Simulation summary

CdAg (R-3m, rhombohedral) was studied in r²SCAN, where its DOS within ~0.2 eV of EF equals 0.271 states/eV per atom, its Drude plasma energy ħω_p averaged over directions equals 9.013 eV, its in-plane Drude plasma frequency equals 9.028 eV, its unscreened plasma frequency along c equals 8.983 eV, its bulk resistivity × MFP, directional mean equals 9.205 10⁻¹⁶ Ω m² and its bulk resistivity × MFP, basal plane equals 9.055 10⁻¹⁶ Ω m².
Within SOGGA, NbPt2Cu (P4/mmm, tetragonal) is found to have a DOS within ~0.2 eV of EF of 1.182 states/eV per atom and a mean Fermi velocity ⟨vF⟩ of 2.808 10⁵ m/s.
TiLi (P4/nmm, tetragonal) was studied in WC (remark: doubtful), where its DOS within ~0.2 eV of EF equals 0.888 states/eV per atom and its mean Fermi velocity ⟨vF⟩ equals 2.595 10⁵ m/s.
Zr2CoNi (P2_1/m, monoclinic) (biaxial ε∥ = +1%, (001) plane) was studied in r²SCAN, where its DOS within ~0.2 eV of EF equals 0.813 states/eV per atom, its E_strained − E_unstrained equals 1.504 meV atom⁻¹ and its average in-plane stress (tensile positive) equals 1.397 GPa.
TaCr2SiC4 (P3m1, trigonal) (pressurized to 4.5 GPa) was studied in r²SCAN, where its DOS within ~0.2 eV of EF equals 0.280 states/eV per atom, its spin polarization P close to the Fermi level equals -5.37 % and its largest local spin magnetic moment μ_spin equals 1.880 Bohr magnetons.
Within HSE, Ru7Pd (Im-3m, cubic) (in the Fe7Pd lattice) is found to have a DOS within ~0.2 eV of EF of 1.155 states/eV per atom.
LaTiPt2Zn (I-4m2, tetragonal) (biaxial ε∥ = +0.75%, (100) plane) was studied in r²SCAN, where its DOS within ~0.2 eV of EF equals 0.998 states/eV per atom, its E_strained − E_unstrained equals 0.285 meV atom⁻¹ and its average in-plane stress (tensile positive) equals 0.429 GPa.
NbFeNiSi2 (I-4m2, tetragonal) was studied in r²SCAN+rVV10, where its DOS within ~0.2 eV of EF equals 0.518 states/eV per atom.
BaPtAl3 (I4mm, tetragonal) was studied in WC, where its DOS within ~0.2 eV of EF equals 0.538 states/eV per atom.
Within GGA-PBEsol, ErAuCu4 (F-43m, cubic) is found to have a DOS within ~0.2 eV of EF of 1.389 states/eV per atom, a spin polarization P close to the Fermi level of -56.51 % and a largest local spin magnetic moment μ_spin of 2.595 Bohr magnetons.
Within HISS, MgYScAl (F-43m, cubic) is found to have a DOS within ~0.2 eV of EF of 0.427 states/eV per atom, a mean Fermi velocity ⟨vF⟩ of 5.045 10⁵ m/s, a VRH shear modulus G of 46.62 GPa, a polycrystalline Young's modulus (Hill) of 112.4 GPa, an elastic stiffness c11 of 92.86 GPa and an elastic stiffness c12 of 48.93 GPa.
RuCu2 (I4/mmm, tetragonal) was studied in HSE, where its DOS within ~0.2 eV of EF equals 0.532 states/eV per atom and its mean Fermi velocity ⟨vF⟩ equals 5.675 10⁵ m/s.